1. La3Mg4Ir4 (space group Immm): r2SCAN meta-GGA reflectivity (450 nm) 55 %, reflectivity (550 nm) 58 %, reflectivity (633 nm) 60 %, reflectivity (650 nm) 60 %
2. Sr2RhZn5 (space group I4mm): r2SCAN meta-GGA reflectivity (450 nm) 58 %, reflectivity (550 nm) 59 %, reflectivity (633 nm) 65 %, reflectivity (650 nm) 66 %